Calculated properties

Q: What does r²SCAN+rVV10 give for AgBaYTe₃ (space group Cmcm)?
A: The theoretical band gap is 1.01 eV.

Q: What does r2SCAN give for RbCaAlF6 (space group Imma)?
A: The density is 3.29 g/cm³, the energy above competing phases is 17 meV/atom and the cohesive energy is 5.13 eV/atom.

Q: What does r2SCAN give for Sr3Ag2AuBi3 (space group P63/mmc)?
A: The density is 7.97 g/cm³, the energy above competing phases is 1 meV/atom, the cohesive energy is 3.14 eV/atom and the states at Fermi level is 0.031 per eV per atom.

Q: What does r²SCAN, of the electrons alone give for K2Sc2GeSe5 (space group R3m)?
A: The refractive index is 2.661 and the birefringence is 0.549.

Task: estimate the r2SCAN result for GdTi3Te6 (space group R-3).
Answer: largest atomic moment 7.06 μB, magnetisation 0.32 T and size of the spin polarisation at Fermi level 66 %

Q: What does r2SCAN give for Ti₅NbO₁₂ (space group C2/m) (remark: the magnetic order is undecided)?
A: The largest atomic moment is 0.13 μB, the magnetisation is 0.06 T, the size of the spin polarisation at Fermi level is 75 % and the lead of parallel spins over the best other order is 3 meV per magnetic atom.

Task: estimate the r2SCAN result for LaYMgHfO₆ (space group P2₁).
Answer: volume 12.6 Å³ per atom

Q: What does r2SCAN give for NaMn₂Cl₆ (space group C2)?
A: The density is 2.93 g/cm³, the energy above competing phases is 64 meV/atom, the cohesive energy is 3.25 eV/atom and the states at Fermi level is 0.18 per eV per atom.